- the aqueous conversion of [Mn(NH3)2(OH)(H2O)2]⁺ (trigonal bipyramidal, sextet) to [Mn(NH3)2(OH)(H2O)]⁺ (tetrahedral, sextet), balanced by liquid water: LC-ωPBE-D3(BJ)/SMD//B3LYP-D4 with no outer waters (remark: not checked against measurements) standard Gibbs energy change at 25 °C -8.7 kJ/mol
- amorphous In-Ga-Zn-O (In:Ga:Zn = 1:2:1), Ga atom (bonded to 5 O; 2.97 Å from the defect) at interstitial H (charge +1; as a hydroxyl; nearest metals Ga at 2.5 Å, In at 2.7 Å, Zn at 2.7 Å, In at 2.9 Å and Ga at 2.9 Å): r²SCAN (remark: such values missed their lab check; a learned potential made the glass) quadrupole coupling C_Q of ⁷¹Ga -29.6 MHz, field-gradient asymmetry η 0.48
- bare Ru(0001) surface, band of the C-H stretch of CH3 bonded to N (the lower in wavenumber of 2 such; 2 modes per cell) at the reacting site before the step NMe2* + H* → HNMe2 (earlier: HNMe2 dissociates at a bond to H), A_cell = 1.0 nm²: r²SCAN+rVV10 mean length of the stretching bonds 1.111 Å, Cartesian force constant between the bond's two atoms (along the bond) 24.5 eV/Å²
- Si, defect pair of a substitutional indium atom and a substitutional gold atom, μ_tot(q = 0) = 2 μB, μ_tot(q = -1) = 1 μB: DD-r²SCAN (remark: the spin is unsure; such barriers missed their lab check, and real ones can be far lower) Marcus capture barrier (electron capture at charge 0) 0.27 eV, Marcus capture barrier (hole capture at charge -1) 0.53 eV
- Ta(NH3)Cl4* → TaCl4* + NH3* on the N-terminated ε-TaN(10-11) surface: harmonic transition-state theory on optB88-vdW//rev-vdW-DF2 (remark: the same calculation in rev-vdW-DF2 missed its lab check on barriers) log10 of the forward rate constant in s⁻¹ (200 °C) 3.0, log10 of the forward rate constant in s⁻¹ (300 °C) 4.8, log10 of the forward rate constant in s⁻¹ (400 °C) 6.2, log10 of the backward rate constant in s⁻¹ (300 °C, per site at unit coverages) -3.1
- the gas-phase ion-pair formation e⁻ + SiH2FBr → SiH2Br⁺ + F⁻ + e⁻: r²SCAN-D4//ωB97X-D3(BJ) (remark: not checked against measurements) thermochemical threshold energy at 0 K 11.01 eV
- Al8Mo3 (C2/m): RPBE + Boltzmann transport (remark: the same calculation in r2SCAN missed its lab check; it has a gap in HSE06, so may be no metal) phonon-limited resistivity at 373 K (xx, along a) 233 μΩ cm, phonon-limited resistivity at 373 K (yy, along b) 468 μΩ cm, phonon-limited resistivity at 373 K (zz) 248 μΩ cm, phonon-limited resistivity at 373 K (xz) -64.4 μΩ cm, phonon-limited resistivity at 373 K (averaged over directions) 270 μΩ cm
- isolated neutral Se–Nb diatomic system, lowest state found, φ defined by V(r) = (Z_1Z_2e²/4πε_0r)φ(r): scalar-relativistic r²SCAN (remark: not checked against measurements) screening function (0.3 Å apart) 0.132, screening function (0.35 Å apart) 0.103, screening function (0.4 Å apart) 0.0816, screening function (0.45 Å apart) 0.0664, screening function (0.5 Å apart) 0.0542, screening function (0.6 Å apart) 0.0344
- surface step CH2CHCCH* + O* → CHCHCCH* + OH* on the (211) face of iridium: rev-vdW-DF2 (remark: not checked against measurements) reaction energy (each species adsorbed separately) 0.08 eV
- EtOH adsorbed on bare C54-TiSi2(001), molecularly adsorbed at 0.64 per nm²: r²SCAN+rVV10 (remark: not checked against measurements; the thin slab distorts; the surface is metastable, as it has a lower form) adsorption energy (negative if bound) -1.24 eV
- clean (100) surface of TiN, reaction [C6H5N]H* + Hf(NMe2)4 → [C6H5N]Hf(NMe2)3* + HNMe2 (Hf(NMe2)4 = tetrakis(dimethylamido)hafnium) at a full inhibitor layer of aniline (bound by aniline → C6H6N* + ½ H2; 4.5 per nm²), less one molecule per cell,, slab cell with a surface area of 1.78 nm²: optB88-vdW//r²SCAN+rVV10 (remark: not checked against measurements; from a constrained structure, not a true saddle) transition-state energy (relative to the separated reactants) 0.51 eV, activation barrier (from the adsorbed state) 1.41 eV
- electron-impact polar dissociation of BiF gas to F⁻ + Bi⁺: ωB97M-V//ωB97X-D3(BJ) (remark: not checked against measurements; an atom's spin-orbit lowering may be too small) thermochemical threshold energy at 0 K 7.84 eV